First-principles data

Task: estimate the Boltzmann equation in PET-MAD, on a structure that the potential relaxed and DFT didn't, with Mg's mass set to 50.9 result for rhombohedral magnesium carbonate (MgCO3) [No. 167] (temperature: 300, mass of: Mg, mass: 50.9).
Answer: proportion of lattice thermal conductivity due to intermode tunnelling at 300 K (Boltzmann transport, ML interatomic potential, modified mass for one element) 3.00 %, 4ph share of the total scattering rate of heat-carrying phonons at 300 K (phonon BTE with an ML potential, mass substitution on one element) 9.0 %, mean free path above which phonons carry half of the heat at 300 K (Boltzmann transport equation, machine-learned potential, altered mass for one element) 16.1 nm, lattice thermal conductivity along the a axis at 300 K from the Boltzmann transport equation using a machine learning interatomic potential, with the mass of one element altered 10.46 W/mK, MLIP-based phonon thermal conductivity in the b direction at 300 K from Boltzmann transport theory with one element's mass artificially altered 10.46 W/mK and c-axis κL at 300 K (MLIP, phonon BTE, one element's mass modified) 10.80 W/mK

Q: What does Boltzmann equation in PET-MAD, on a structure that the potential relaxed and DFT didn't, with Mg's mass set to 50.9 give for MgB2O4 [C2/c] (temperature: 300, mass of: Mg, mass: 50.9)?
A: The proportion of lattice thermal conductivity due to intermode tunnelling at 300 K (Boltzmann transport, ML interatomic potential, modified mass for one element) is 3.53 %, the 4ph share of the total scattering rate of heat-carrying phonons at 300 K (phonon BTE with an ML potential, mass substitution on one element) is 5.9 %, the mean free path above which phonons carry half of the heat at 300 K (Boltzmann transport equation, machine-learned potential, altered mass for one element) is 18.4 nm, the lattice thermal conductivity along the a axis at 300 K from the Boltzmann transport equation using a machine learning interatomic potential, with the mass of one element altered is 8.99 W/mK, the MLIP-based phonon thermal conductivity in the b direction at 300 K from Boltzmann transport theory with one element's mass artificially altered is 12.56 W/mK and the c-axis κL at 300 K (MLIP, phonon BTE, one element's mass modified) is 17.85 W/mK.

Q: What does Boltzmann equation in PET-MAD, on a structure that the potential relaxed and DFT didn't, with Mg's mass set to 72.6 give for MgSc2Te4 [C2/m] (temperature: 300, mass of: Mg, mass: 72.6)?
A: The proportion of lattice thermal conductivity due to intermode tunnelling at 300 K (Boltzmann transport, ML interatomic potential, modified mass for one element) is 8.87 %, the 4ph share of the total scattering rate of heat-carrying phonons at 300 K (phonon BTE with an ML potential, mass substitution on one element) is 9.2 %, the mean free path above which phonons carry half of the heat at 300 K (Boltzmann transport equation, machine-learned potential, altered mass for one element) is 13.9 nm, the lattice thermal conductivity along the a axis at 300 K from the Boltzmann transport equation using a machine learning interatomic potential, with the mass of one element altered is 0.98 W/mK, the MLIP-based phonon thermal conductivity in the b direction at 300 K from Boltzmann transport theory with one element's mass artificially altered is 2.02 W/mK and the c-axis κL at 300 K (MLIP, phonon BTE, one element's mass modified) is 1.67 W/mK.

Task: estimate the Boltzmann equation in PET-OMat, on a structure that the potential relaxed and DFT didn't, with W's mass set to 96 result for monoclinic manganese tungstate (MnWO4) [No. 13] (temperature: 300, mass of: W, mass: 96.0).
Answer: proportion of lattice thermal conductivity due to intermode tunnelling at 300 K (Boltzmann transport, ML interatomic potential, modified mass for one element) 4.98 %, 4ph share of the total scattering rate of heat-carrying phonons at 300 K (phonon BTE with an ML potential, mass substitution on one element) 4.9 %, mean free path above which phonons carry half of the heat at 300 K (Boltzmann transport equation, machine-learned potential, altered mass for one element) 18.2 nm, lattice thermal conductivity along the a axis at 300 K from the Boltzmann transport equation using a machine learning interatomic potential, with the mass of one element altered 5.02 W/mK, MLIP-based phonon thermal conductivity in the b direction at 300 K from Boltzmann transport theory with one element's mass artificially altered 4.29 W/mK and c-axis κL at 300 K (MLIP, phonon BTE, one element's mass modified) 7.87 W/mK

Task: estimate the Boltzmann equation in PET-MAD, on a structure that the potential relaxed and DFT didn't, with La's mass set to 175 result for cubic lanthanum stannate (La2Sn2O7) [No. 227] (temperature: 300, mass of: La, mass: 175.0).
Answer: proportion of lattice thermal conductivity due to intermode tunnelling at 300 K (Boltzmann transport, ML interatomic potential, modified mass for one element) 8.81 %, 4ph share of the total scattering rate of heat-carrying phonons at 300 K (phonon BTE with an ML potential, mass substitution on one element) 10.1 %, mean free path above which phonons carry half of the heat at 300 K (Boltzmann transport equation, machine-learned potential, altered mass for one element) 35.7 nm, lattice thermal conductivity along the a axis at 300 K from the Boltzmann transport equation using a machine learning interatomic potential, with the mass of one element altered 5.31 W/mK, MLIP-based phonon thermal conductivity in the b direction at 300 K from Boltzmann transport theory with one element's mass artificially altered 5.31 W/mK and c-axis κL at 300 K (MLIP, phonon BTE, one element's mass modified) 5.31 W/mK

Q: What does Boltzmann equation in PET-MAD, on a structure that the potential relaxed and DFT didn't, with Y's mass set to 45 give for cubic YAG (Y3Al5O12) [No. 230] (temperature: 300, mass of: Y, mass: 45.0)?
A: The proportion of lattice thermal conductivity due to intermode tunnelling at 300 K (Boltzmann transport, ML interatomic potential, modified mass for one element) is 12.65 %, the 4ph share of the total scattering rate of heat-carrying phonons at 300 K (phonon BTE with an ML potential, mass substitution on one element) is 1.9 %, the mean free path above which phonons carry half of the heat at 300 K (Boltzmann transport equation, machine-learned potential, altered mass for one element) is 87.2 nm, the lattice thermal conductivity along the a axis at 300 K from the Boltzmann transport equation using a machine learning interatomic potential, with the mass of one element altered is 12.15 W/mK, the MLIP-based phonon thermal conductivity in the b direction at 300 K from Boltzmann transport theory with one element's mass artificially altered is 12.15 W/mK and the c-axis κL at 300 K (MLIP, phonon BTE, one element's mass modified) is 12.15 W/mK.